First-principles data

When Sc₂TeS (R3m) ((11-20) in-plane biaxial strain of +2%, no out-of-plane cell relaxation) is calculated with PET-OMat-S (machine-learned potential) (remark: without LO-TO splitting), the top zone-centre optical mode is 306 cm⁻¹. We ran BEEF-vdW on LaAgGa2Al (I-4m2) and found that its DOS near E_F (about ±0.2 eV) is 0.272 states/eV per atom. When PdAuAgIn (I-4m2) is calculated with DFT-PBEsol, the DOS near E_F (about ±0.2 eV) is 0.382 states/eV per atom, the mean Fermi speed is 9.014 10⁵ m/s, the Voigt–Reuss–Hill shear modulus is 31.12 GPa, the polycrystalline Young's modulus (Hill) is 87.03 GPa, the C11 is 166.6 GPa and the C12 is 122.8 GPa. When Cd₆MgSe₃Te₄ (R3m) is calculated with HSEsol, the volume is 31.1 Å3/atom. When ZrNiAgAl (P-3m1) is calculated with DFT (LDA), the formation energy is -0.43 eV per atom. When NiIn2 (Fm-3m) (+2% biaxial strain in the (001) plane) is calculated with DFT-HSE06 (remark: without LO-TO splitting), the top zone-centre optical mode is 166 cm⁻¹. We ran optB88-vdW on WSTe (R3m) (-1% isotropic strain within the (0001) plane) and found that its energy difference ΔE with respect to the unstrained lattice is 2.915 meV per atom and its mean in-plane stress σ_∥ (positive = tensile) is -2.100 GPa. When K₄AuI₂Cl (P2/m) is calculated with DFT-PBEsol, the Voigt–Reuss–Hill shear modulus is 6.72 GPa, the polycrystalline Young's modulus (Hill) is 17.25 GPa, the ν (Hill average) is 0.284, the longitudinal wave velocity of the polycrystalline aggregate is 2.518 km s⁻¹ and the transverse acoustic velocity v_T in polycrystalline form is 1.383 km s⁻¹. When Ba₃Sc₄O₉ (R-3) is calculated with DFT-r2SCAN, the formation energy is -3.53 eV per atom. When Sn₃S₅Te (Cm) (lattice parameters set to W₃S₅Te values) is calculated with r2SCAN+D3(BJ) (remark: without LO-TO splitting), the top zone-centre optical mode is 400 cm⁻¹. When Cu₄Al₃ (Immm) is calculated with DFT-PBEsol, the formation energy is -0.18 eV per atom. When InAl5N4As2 (R3) is calculated with DFT (LDA) (remark: doubtful: it includes the strain energy of another functional's geometry), the formation energy is -0.83 eV per atom.